Simulation summary

[r²SCAN+rVV10] monoclinic (P21/c) ZrO2 with Pr on 12.5% of the cation sites and compensating vacancies on 3.12% of the O sites, stress-free, one quasi-random Zr28Pr4O62 cell: average Bader charge of Pr = 2.22 e, average Bader charge of Zr = 2.67 e, average Bader charge of O = -1.35 e
[RPBE//r²SCAN+rVV10] a-Si₃N₄ (NH₂ areal density = 4.3 nm⁻², NH areal density = 4.3 nm⁻²), etch step (*N)SiF3 + HF(g) → *NH + SiF4(g) (HF breaking the last Si-N back bond, with a neighbouring group of the surface as the proton's relay; once the site has reacted with 2 HF), Si site with initial Si-F bond lengths of 1.57, 1.58 and 1.59 Å and Si-N of 1.68 Å, cleavage of the 1.68 Å bond, 1.16 nm² surface cell (remark: not checked against measurements; its edge-sharing tetrahedra may be unusually reactive; one patch of a glass that a learned potential made; one site of one small amorphous model; the reference surface relaxed to a lower form; the surface is metastable, as it has a lower form): reaction energy ΔEr (free reactants → free products) = -1.35 eV, ΔE (separated reactants → adsorbed products) = -1.10 eV, desorption energy E_des of the volatile product = -0.25 eV